CoAu3 [R-3m] / HSE / heat of formation: -0.02 eV per atom
Pt$_{3}$Sb [P6$_{3}$/mmc, no. 194] / r2SCAN+D3(BJ)+SOC / heat of formation: -0.07 eV per atom
In$_{2}$GaNAs$_{2}$ [P3m1, no. 156] / SevenNet-l3i5 (machine-learned potential) / heat of formation: -0.05 eV per atom
Ag$_{2}$CdSiS$_{2}$Se$_{2}$ [Fmm2, no. 42] / r²SCAN / heat of formation: -0.50 eV per atom
LaNiCuGa [R3m, no. 160] / HSE / heat of formation: -0.45 eV per atom
TiSn$_{2}$S$_{2}$Se$_{4}$ [C2/m, no. 12] / r2SCAN+D3(BJ) / heat of formation: -0.73 eV per atom
Hg$_{5}$SSe$_{4}$ [I$\bar{4}$m2, no. 119] / SOGGA / heat of formation: -0.17 eV per atom
IrNi$_{2}$Ge$_{4}$ [R$\bar{3}$m, no. 166] / r²SCAN / heat of formation: -0.21 eV per atom
TaB$_{2}$ [R$\bar{3}$m, no. 166] / HSE / heat of formation: -0.36 eV per atom; vs observed: TaB2 (AlB2 type, P6/mmm): formation enthalpy -52 kcal/mol (298 K)
KAuSe2 [P4/mbm] / GGA-PBEsol / heat of formation: -0.57 eV per atom
InGa$_{5}$Sb$_{4}$As$_{2}$ [P1, no. 1] / r2SCAN+SOC (remark: doubtful: it includes the strain energy of another functional's geometry) / heat of formation: -0.28 eV per atom
Ta$_{4}$AuC$_{2}$As [P$\bar{6}$m2, no. 187] / HSE / heat of formation: -0.63 eV per atom
PtAg$_{2}$ [I4/mmm, no. 139] / GGA-PBEsol / heat of formation: 0.01 eV per atom
Lu2RhNi [P4/mmm] / HSE / heat of formation: -0.79 eV per atom
Mg2Zn3O5 [Cm] / BEEF-vdW / heat of formation: -1.99 eV per atom
TaGe$_{2}$ [I4/mmm, no. 139] / mBEEF / heat of formation: -0.21 eV per atom
Mg$_{2}$Cd$_{3}$S$_{5}$ [Cm, no. 8] / r²SCAN / heat of formation: -1.16 eV per atom
Ta$_{2}$MoSi$_{6}$ [C222, no. 21] / TPSS / heat of formation: -0.53 eV per atom
Mo$_{3}$N$_{2}$ [R$\bar{3}$m, no. 166] / HSE / heat of formation: -0.33 eV per atom
PbSi$_{5}$ [Imm2, no. 44] / r²SCAN / heat of formation: 0.18 eV per atom
RbAlSi [P$\bar{6}$m2, no. 187] / PET-MAD-S 1.6 (machine-learned potential) / heat of formation: -0.08 eV per atom
ZrTaNb$_{2}$N$_{4}$ [Pmm2, no. 25] / r²SCAN / heat of formation: -1.43 eV per atom
CsKTa2O6 [Fm-3m] / r²SCAN / heat of formation: -2.78 eV per atom
CoIrNi$_{2}$Cu$_{8}$ [I4/mmm, no. 139] / AM05 (remark: doubtful: it includes the strain energy of another functional's geometry) / heat of formation: 0.07 eV per atom